According to r2SCAN+rVV10, a film of titanium disilicide (010) [Fddd] on rhombohedral bismuth triiodide (0001) (remark: this method failed a lab check: work of separation) has a work of separation of 0.490 J/m². According to r2SCAN+rVV10, Im-3m Fe(110) on Immm CsS(011) has a shortest nearest-neighbor distance across the interface of 2.22 Å and an interface dipole potential step ΔV of 1.76 eV. At the DFT-r2SCAN level, Sc₈ZrN₆ [R3̄] shows a shear modulus of 78 GPa and a Young's modulus E of 197 GPa. At the r2SCAN+rVV10 level, P63/mmc Zr(0001) on P-3m1 Sc2C(0001) shows a work of separation of 3.07 J/m², a shortest nearest-neighbor distance across the interface of 3.39 Å and a work function of Zr minus that of Sc₂C of 0.106 eV. At the r2SCAN+rVV10 level, a film of fcc platinum (111) on bcc sodium (111), coincidence cell 4 shows a work of separation of 2.19 J/m², a shortest nearest-neighbor distance across the interface of 2.69 Å and a work function of Pt minus that of Na of 3.12 eV. At the HSE06 + SOC level, AlAsSb (68.75% Sb)/Al₀.₅Ga₀.₅As₀.₃₁₂₅Sb₀.₆₈₇₅ on a (001) GaSb substrate shows a ΔE_c (Al₀.₅Ga₀.₅As₀.₃₁₂₅Sb₀.₆₈₇₅ relative to AlAs₀.₃₁₂₅Sb₀.₆₈₇₅) of -0.110 eV, a ΔE_v (AlAs₀.₃₁₂₅Sb₀.₆₈₇₅ relative to Al₀.₅Ga₀.₅As₀.₃₁₂₅Sb₀.₆₈₇₅) of -0.234 eV, a theoretical bandgap of AlAs₀.₃₁₂₅Sb₀.₆₈₇₅ of 1.37 eV and a theoretical bandgap of Al₀.₅Ga₀.₅As₀.₃₁₂₅Sb₀.₆₈₇₅ of 1.02 eV. At the r2SCAN+rVV10 with HSE06 band edges level, rhombohedral Ba₃Nb₂O₈ (011̄2) on top of orthorhombic lead zirconate (100) shows a ΔE_v (Ba₃Nb₂O₈ relative to PbZrO₃) of -0.981 eV and a ΔE_c (Ba₃Nb₂O₈ relative to PbZrO₃) of 1.68 eV. According to DFT-r2SCAN, the (101̄2) face of Y₄GaN₃ [P6₃/mmc] has an E_surf of 1.47 J/m².